Simulation summary

compound & symmetry & method & result \\
\hline
La5AuGe2 & I4/mcm & r2SCAN meta-GGA & Ge 4s electron count per atom (filled states) 1.4; occupied Ge 4s band centre relative to EF -8.09 eV; Ge 4p electron count per atom (filled states) 2.8; occupied Ge 4p band centre relative to EF -2.00 eV \\
tetragonal As2CaCoIr & I-4m2 & r2SCAN meta-GGA & As 4p electron count per atom (filled states) 3.8; occupied As 4p band centre relative to EF -4.88 eV \\
orthorhombic CuMgPd14 & Amm2 & r2SCAN meta-GGA & Pd 4d electron count per atom (filled states) 9.3; occupied Pd 4d band centre relative to EF -2.56 eV; Cu 3d electron count per atom (filled states) 9.8; occupied Cu 3d band centre relative to EF -2.03 eV \\
tetragonal InSc2Sn3 & I41/amd & r2SCAN meta-GGA & Sc 3d electron count per atom (filled states) 2.0; occupied Sc 3d band centre relative to EF -1.57 eV; In 5s electron count per atom (filled states) 1.2; occupied In 5s band centre relative to EF -5.51 eV; In 5p electron count per atom (filled states) 2.1; occupied In 5p band centre relative to EF -3.66 eV \\